{"formula": "MgO", "case": "Zr_Mg, spin-polarized, total moment 0 μB at charge state +2 and 1 μB at charge state +1", "xc": "HISS", "remark": "this method missed its lab check", "(+/2+) CTL above the VBM [eV]": 5.50, "(+/2+) CTL below the CBM [eV]": 2.31}
{"formula": "wurtzite ZnO(0001) capacitor with short-circuited Ag(111) electrodes", "case": "8-cation-layer film, fcc Ag electrodes strained to the film's lattice, monodomain, sharp interfaces", "xc": "r²SCAN+rVV10", "remark": "not checked against measurements", "lowest eigenvalue of the in-plane strain tensor of the electrode matched to the film (tension positive) [%]": -3.2, "higher principal misfit strain in the electrode fitted to the film (+ tensile, − compressive) [%]": -3.2}
{"formula": "gas-phase oxidative addition of HF to Pt(CH3)2 to form PtH(CH3)2F", "xc": "ωB97X-D3(BJ)", "S(products) − S(reactants) at 298 K and 1 bar [J/(mol K)]": -128.5, "ZPE contribution to the enthalpy of reaction [kJ mol⁻¹]": 8.4}
{"formula": "RuO2(100)(O-terminated)/Hf0.5Zr0.5O2(001)/RuO2(100)(O-terminated) supercell in short circuit, with Hf0.5Zr0.5O2 in the monoclinic P21/c phase", "case": "8 cation planes thick, ordered alloy, clamped to the polar phase's lattice, twofold axis a along the polar phase's long axis, rutile RuO2 strained to fit the film, abrupt single-domain model, at the narrower of its two interfaces", "xc": "r²SCAN+rVV10", "remark": "not checked against measurements; the film reconstructed here", "N_contacts/A for O(film)–Ru(electrode) [per nm²]": 6.3, "closest O(film)···Ru(electrode) contact [angstrom]": 1.89, "mean interfacial bond length between film O and electrode Ru [angstrom]": 1.99, "N_contacts/A for Zr(film)–O(electrode) [per nm²]": 5.0, "closest Zr(film)···O(electrode) contact [angstrom]": 2.09, "mean interfacial bond length between film Zr and electrode O [angstrom]": 2.37}
{"formula": "β-Ga2O3", "sg": "No. 12", "case": "Os_Ga, charge +1, spin 1, on the Ga site with 6 O at a mean 2.00 Å, about Cs symmetry, nucleus: Ga with 6 O at 1.92 to 2.09 Å, 3.11 Å from the atom with the most spin, mean of 2 alike", "xc": "DD-PBE0 on HSE06 geometries", "remark": "the isotropic part lacks core polarization", "isotropic hyperfine parameter a(⁶⁹Ga) [MHz]": -13.2, "dipolar hyperfine coupling T(⁶⁹Ga) (A∥ = A_iso + 2T) [MHz]": 0.44}
{"formula": "monoclinic HfO2", "sg": "P21/c", "case": "Sn on Hf's site next to Sr on Hf's site, in its lowest form at each charge", "xc": "r²SCAN", "remark": "not checked against measurements", "relaxation volume for q = -2, EF at the VBM [Å3]": 16.9, "relaxation volume in charge state -2 with the Fermi level at the conduction band minimum [Å3]": 15.2, "dE_f/dε_∥ ((001) biaxial strain, tension positive, charge state -2, EF = E_VBM) [meV/%]": -282, "strain derivative of the defect formation energy under uniaxial tension along [100], charge state -2, Fermi level at the VBM [meV/%]": -173}
{"formula": "reaction Ru(cymene)(chd)* + O* → Ru(chd)* + cyclo[C(CH(CH3)2)CHCHC(CH3)(O)CHCH]* on Ru(10-15) precovered with 5.9 O per nm²", "case": "1.69 nm² cell, chd: 1,3-cyclohexadiene, cymene: p-cymene", "xc": "r²SCAN+rVV10//rev-vdW-DF2", "remark": "the same calculation in rev-vdW-DF2 missed its lab check on clean surfaces' barriers; the layer rearranges into a higher form than its reference, and a lower one may exist; the search may have missed a lower arrangement of the layer; an earlier saddle may be higher; the clean surface's cell may differ in width", "transition-state energy relative to that on the clean surface, both referenced to the gas phase [eV]": 2.64}
{"formula": "Al2Sc", "sg": "No. 227", "case": "substrate-free layer, 0.62 nm thick, parallel to the (110) plane, 5-atomic-layer slab with two Al-terminated surfaces", "xc": "r²SCAN", "remark": "not checked against measurements; magnetic here, unlike the bulk, perhaps spuriously", "per-atom excess energy E_exc vs. bulk (0 K, extra atoms vs. Al metal) [eV/atom]": 0.507, "surface energy per nominal area at 0 K (excess atoms referenced to Al metal) [J/m2]": 1.41}
{"formula": "GaP", "case": "interstitial cobalt (Co_i) diffusion, path: the lowest for long-range travel, charge +1", "xc": "PBEsol", "remark": "a rival form or path lies close; not checked against measurements", "migration volume (positive if pressure raises the barrier) [Å3]": 4.7, "rate of change of the diffusion barrier with equibiaxial tensile strain in the (001) plane, lowest value over orientations [meV/%]": -33, "biaxial strain sensitivity of the activation energy for migration, (001) plane, tension positive, signed maximum over orientations [meV/%]": -24, "min. dE_m/dε over orientations (uniaxial stress ∥ [110], tensile ε > 0) [meV/%]": -19, "maximum strain derivative of the migration barrier over orientations, uniaxial stress along [110] (tensile strain positive) [meV/%]": -9}
{"formula": "one Zr atom on free-standing monolayer GaS with one S vacancy in the upper face", "xc": "RPBE on r²SCAN+rVV10 geometries", "remark": "not checked against measurements; may not be converged; a trap on the path costs more to leave; from below, a trap on the path costs more to leave; leaving the opening costs more", "through-layer migration barrier for an atom landing on the upper face, relative to its landing site [eV]": 0.94, "penetration barrier from below, relative to the landing site [eV]": 0.12}
{"formula": "ZnO", "case": "Ag_Zn-Li_Zn complex, most favourable atomic arrangement for each defect charge", "xc": "HSE06", "remark": "not checked against measurements", "minimum principal component of the elastic dipole tensor, charge state -1, Fermi level at the valence band maximum (positive for expansion) [eV]": 0.0, "elastic dipole tensor, middle principal component, q = -1, EF at VBM, positive if the defect expands the lattice [eV]": 2.2, "largest eigenvalue of the defect force-dipole tensor at charge -1, with the Fermi level at the valence band edge (positive when the defect expands the lattice) [eV]": 5.2}
{"formula": "O vacancy filled by one H in amorphous In-Ga-Zn oxide, In:Ga:Zn atomic ratio 3:2:1", "case": "average over sites", "xc": "HISS + transition-state theory with r²SCAN prefactors", "remark": "a learned potential made the glass; not checked against measurements; in r2SCAN it would probably ionise first at some sites", "log10 k_hop(100 °C) in s⁻¹, minimum-Ea transfer of H from a metal cation to a lattice oxygen giving OH, charge state +1": -4.6, "log10 k_hop(250 °C) in s⁻¹, minimum-Ea transfer of H from a metal cation to a lattice oxygen giving OH, charge state +1": 0.4, "log10 k_hop(400 °C) in s⁻¹, minimum-Ea transfer of H from a metal cation to a lattice oxygen giving OH, charge state +1": 3.3}
{"formula": "reconstructed a-Si3N4 surface with NH2 and NH groups, further modified with 0.9 HCl per nm²", "case": "recoil ejection of SiCl from the surface, centre-of-mass kick of 31.97 eV on SiCl along the outward normal, anchored by 3 Si-N bonds, Si 2.31 Å under the highest atom, 1.16 nm² cell, 0 K, one trajectory, fragment defined as the kicked atoms plus attached ligands, excluding any that came off", "xc": "r²SCAN molecular dynamics", "remark": "a learned potential made the glass", "magnetization inside the outgoing fragment's atomic spheres at 44.96 fs [μ_B]": 0.07, "magnetization inside the outgoing fragment's atomic spheres at 52.57 fs [μ_B]": 0.08}
{"formula": "amorphous gallium-zinc oxide (1:2 Ga:Zn)", "case": "Zn atom (bonded to 4 O; 3.47 Å from the defect) at interstitial H (charge +1; as a hydroxyl; nearest metals Ga at 2.4 Å, Zn at 2.4 Å, Zn at 2.5 Å, Zn at 2.9 Å and Zn at 3.0 Å)", "xc": "LAK on r²SCAN geometries", "remark": "such values missed their lab check; a learned potential made the glass; includes a lasting rearrangement of the glass; the sign means little, as η is near 1", "C_Q (e²qQ/h) of ⁶⁷Zn [MHz]": 22.3}
{"formula": "a-InGaZnO (In:Ga:Zn = 2:3:1)", "case": "In atom (bonded to 6 O; 3.58 Å from the defect) at an O vacancy (charge 0; the missing O was bonded to 1 In and 2 Ga; nearest metals In at 1.6 Å, Ga at 1.8 Å, Ga at 2.1 Å, In at 2.9 Å and In at 3.6 Å)", "xc": "LAK on r²SCAN geometries", "remark": "such values missed their lab check, which had only other elements; a learned potential made the glass; the sign means little, as η is near 1", "¹¹⁵In nuclear quadrupole coupling constant (C_Q) [MHz]": 66}
{"formula": "Pt(PF3)4 on Pt(111)", "xc": "rev-vdW-DF2", "remark": "this method missed its lab check", "adsorption energy E_ads (negative = bound) [eV]": -0.57, "formation energy referenced to solid Pt and gas-phase HF, PH3 and H2 [eV]": -7.83}
{"formula": "W", "sg": "No. 223", "case": "solute Zr atoms", "xc": "r²SCAN", "remark": "this method missed its lab check on differences between solutes", "equilibrium vacancy-mechanism diffusion activation energy Q, measured from its lowest-energy site [eV]": 6.90}
{"formula": "Al2O3 on GaN(0001)", "case": "interstitial H (charge +1; 2.2 Å into the GaN from the interface at the Ga face (0001) of GaN; nearest its centre are H at 0.0 Å, N at 1.0 Å and Ga at 2.0 Å) in a stack", "xc": "PBEsol on HSE06 geometries", "remark": "atoms' shifts narrowly missed their lab check; one small model of the interface; the glass has partly ordered", "defect-induced N 1s BE shift in the initial-state approximation (one atom, 2.8 Å from the defect center) [eV]": 0.62, "defect-induced N 1s BE shift in the initial-state approximation (one atom, 2.9 Å from the defect center) [eV]": 0.34, "defect-induced initial-state N 1s binding-energy shift for one atom 3.0 Å from the defect center (lower-valued of 2 site types at that distance) [eV]": 0.35, "defect-induced N 1s BE shift without final-state effects (one atom 3.0 Å from the defect center, higher signed value of the 2 site types there) [eV]": 0.58, "defect-induced Ga 2p BE shift in the initial-state approximation (one atom, 3.0 Å from the defect center) [eV]": 0.39, "defect-induced N 1s BE shift in the initial-state approximation (one atom, 3.1 Å from the defect center) [eV]": 0.34}
{"formula": "SiCl2I* dissociation to SiCl2* + I* over Si-terminated HfSi(210) (lattice constants b < c < a)", "xc": "r²SCAN+rVV10//rev-vdW-DF2", "remark": "not checked against measurements", "ΔEr (each adsorbed species calculated separately) [eV]": -0.19}
{"formula": "nitrided SiO2 on the polar faces of 4H-SiC", "case": "C atom (bonded to 1 O at 1.42 Å and 3 Si at 1.89 to 1.95 Å; 3.2 Å from the defect's centre; 0.8 Å into the 4H-SiC from the interface at the C face (000-1) of 4H-SiC) at interstitial H (charge +1; 0.2 Å into the amorphous SiO2 from the interface at the C face (000-1) of 4H-SiC) in a stack", "xc": "r²SCAN ΔSCF on HSE06 geometries", "remark": "atoms' shifts narrowly missed their lab check; one small model of the interface", "EB(C 1s, with defect) − EB(C 1s, same atom without defect) [eV]": 0.57}
{"formula": "hydroxylated α-cristobalite SiO2(101) with 4.9 single silanols per nm²", "case": "etch step (*CH2)2(*O)SiF + HF(g) + NH3(g) → (*CH2)(*O)SiF2 + *CH3 + NH3(g) (HF breaking the Si-C back bond, with NH3 as the proton's relay; CH2 in place of two of the site's O neighbours), 1.63 nm² supercell", "xc": "ωB97M-V//r²SCAN+rVV10", "remark": "r2SCAN+rVV10 missed its lab check on barriers; a higher saddle may lie on the way; the saddle covers only a later part of the step; the saddle covers only part of the step", "reverse barrier from the adsorbed products [eV]": 1.74}
{"formula": "pristine (111) facet of Al", "case": "ordered monolayer of the alcohol C12H26O (R-OH → RO* + ½ H2, R = dodecyl), molecular coverage 3.63 nm⁻², 1 per periodic cell", "xc": "r²SCAN+rVV10 on rev-vdW-DF2 geometries", "remark": "not checked against measurements", "φ (uncoated substrate) [eV]": 4.17}
{"formula": "perovskite BaTiO3 with 2 Na substituting for Ba and 1 O vacancy per 8 formula units", "case": "lowest-energy configuration found, zero stress, space group Pm, pseudocubic axes a ≤ b ≤ c, single-domain response at 0 K and constant strain", "xc": "r²SCAN+rVV10 with PBEsol's Born charges and ε∞", "remark": "this method missed its lab check; the cell is polar, so this may be a frozen ferroelectric's response", "large-signal permittivity along a over ±1 MV/cm": 149, "electric-field-induced polarisation in the a direction at 1 MV/cm [μC/cm2]": 13.07, "Wst (1 MV/cm, E ∥ a) [J/cm³]": 4.91}
{"formula": "Al3V", "sg": "No. 139", "case": "anti-site disordering, D0₂₂ lattice, degree of long-range order 0.00 (1 ordered, 0 fully disordered), ferromagnetically initialized, without thermal displacements, directional average, both spin channels combined in parallel", "xc": "LDA + Kubo-Greenwood on PBEsol geometries", "remark": "not checked against measurements; spin mixing could raise it; a cell changed shape, which a film might not allow", "ρ0 [μΩ·cm]": 136}
{"formula": "AlAs (F-43m) with S on 3.12% of the As sites (6.8×10²⁰ cm⁻³)", "case": "periodic array of neutral dopants, at the undoped r2SCAN lattice, no spin-orbit coupling", "xc": "LAK on r²SCAN geometries", "remark": "not checked against measurements", "free-electron count per dopant": 1}
{"formula": "a-InGaZnO (In:Ga:Zn = 1:2:1)", "case": "O atom (bonded to 1 In and 2 Ga; to 2 In and 1 Ga without the defect; 3.23 Å from the defect) at an O vacancy (charge +2; the missing O was bonded to 2 In, 1 Ga and 1 Zn; nearest metals Ga at 2.1 Å, In at 2.3 Å, Zn at 2.6 Å, In at 3.1 Å and Zn at 3.3 Å)", "xc": "r²SCAN", "remark": "not checked against measurements; a learned potential made the glass; without the cell's charged background, about 0.2 eV higher per unit of positive charge; with the core hole its sign may differ", "O 1s binding energy shift without final-state effects, relative to the O average in the defect-free film [eV]": -0.12, "initial-state O 1s core-level shift (CLS) from the same atom's binding energy in the pristine structure [eV]": -0.30}
{"formula": "XeF2 adsorbed on bare Pd(111)", "case": "coverage 0.95 per nm², reacted: split into Xe (on Pd) and 2 × F (on Pd), 2 Xe-F bonds opened", "xc": "vdW-DF2", "remark": "the same calculation in r2SCAN+rVV10 missed its lab check; other products may be lower", "reactive adsorption energy from the gas (negative if exothermic) [eV]": -3.30}
{"formula": "Si4O5N2/Si(001) stack", "case": "Si atom (bonded to 1 O at 1.59 Å and 3 Si at 2.35 to 2.36 Å; bonded to the added O; 0.9 Å into the Si from the interface) at a Si dangling bond (backed by three Si, a model of the Pb1 centre) with added O (charge -1; 0.2 Å into the Si from the interface) in a stack", "xc": "HSE06", "remark": "one small model of the interface", "ground-state intrinsic atomic orbital (IAO) charge on the silicon atom [e]": 0.57}
{"formula": "oxygen vacancy near the HfO2/GaN(0001) interface", "case": "a-HfO2/GaN(000-1) N-face, interface 2, 3.5 Å into the a-HfO2, site bonded to 4 Hf", "xc": "HSE06", "remark": "one site in one model", "spin-only total magnetic moment of the supercell, charge state +1 [μ_B]": 1, "shortest Hf-Hf distance across the vacancy in charge state +1 [angstrom]": 3.15, "maximum on-site spin moment from Hirshfeld partitioning, on Hf, charge state +1 [μ_B]": 0.27}
{"formula": "outward diffusion of H at the Mo(111) surface", "case": "the most weakly bound atom of an adsorbed layer of 15.5 H atoms/nm² (8 per cell), with the others left on the surface, from its most stable site 2.15 to 4.3 Å deep to that up to 2.15 Å deep", "xc": "BEEF-vdW on rescaled rev-vdW-DF2 geometries", "remark": "not checked against measurements; the saddle leads to a state with another adatom moved", "effective barrier for the overall process, ZPE not included [eV]": 0.25}
{"formula": "amorphous Si2N2O with 1.7 NH2, 3.4 OH and 3.4 NH per nm²", "case": "etch step (*N)(*O)2Si(NH2) + H2O(g) → (*O)2Si(NH2)(OH) + *NH (H2O breaking the Si-N back bond), at the Si that starts bonded to O at 1.63, O at 1.64, N at 1.71 and N at 1.72 Å, whose 1.72 Å bond breaks, 1.18 nm² cell", "xc": "transition-state theory on HSE06-D3(BJ)//r²SCAN+rVV10", "remark": "r2SCAN+rVV10 missed its lab check on barriers; a higher saddle may lie on the way; its edge-sharing tetrahedra may be unusually reactive; one patch of a glass that a learned potential made; one site of one small amorphous model; the surface is metastable, as it has a lower form", "log10 of the reaction rate per free site in s⁻¹ from the gas phase at 1 Torr and 250 °C": -6.2, "log10 of the reaction rate per free site in s⁻¹ from the gas phase at 1 Torr and 600 °C": -3.0, "log10 of the rate constant in s⁻¹ for passage from the adsorbed state through the TS at 25 °C": -14.6, "log10 of the rate constant in s⁻¹ for passage from the adsorbed state through the TS at 250 °C": -3.0, "log10 of the rate constant in s⁻¹ for passage from the adsorbed state through the TS at 600 °C": 3.2}
{"formula": "SnF4 (001)", "case": "reaction Sn(CF3COO)* + F* + CF3COOH(g) → Sn(CF3COO)2* + HF(g) at a top Sn atom (originally bonded to 6 F), 1.65 nm² supercell", "xc": "r²SCAN+rVV10", "remark": "not checked against measurements; a state may be metastable", "reaction energy for uptake of the ligand [eV]": 0.44}